DFT results

HSE06@PBE predicts that BeF2 (P6222) has a theoretical energy band gap of 10.40 eV.
DFT (PBE) predicts that zinc-blende Si0.5Ge0.5 (F-43m) (under biaxial strain of -1% in the (001) plane) has a theoretical energy band gap of 0.44 eV. When Si0.5Ge0.5 (alloy, amorphous) is measured, the optical gap is 1.45 eV (film, hydrogenated a-Si,Ge:H, about 50 at.% Ge, glow discharge, Tauc plot).
GW (G0W0@PBE) predicts that tetragonal ordered Sc0.5Al0.5N (P4/mmm) (+2.4% [110] uniaxial strain) has a theoretical energy band gap of 1.73 eV.
DFT (PBE) predicts that ilmenite-type MgSnO3 (R-3) has a theoretical energy band gap of 2.60 eV. When MgSnO3 (phase not stated) is measured, the optical gap is 3.38 eV (film, direct allowed, spray-deposited from 1:1 Mg:Sn solution, annealed at 500 C, Tauc plot).
vdW-DF predicts that tetragonal ruthenium cobalt silicide (RuCoSi2) (P4/mmm) has a theoretical energy band gap of 0.00 eV.
RPBE gives rhombohedral LiAsO3 (R-3c) a theoretical energy band gap of 2.58 eV.
HSE06 hybrid DFT gives MgO (Fm-3m) (-2.4% biaxial strain in the (111) plane) a theoretical energy band gap of 6.76 eV. Experimentally, unstrained MgO (magnesia, Fm-3m) has a band gap of 7.8 eV.
PBE+D3(BJ) gives hexagonal lithium zinc germanide (LiZnGe) (P6_3mc) a theoretical energy band gap of 0.00 eV.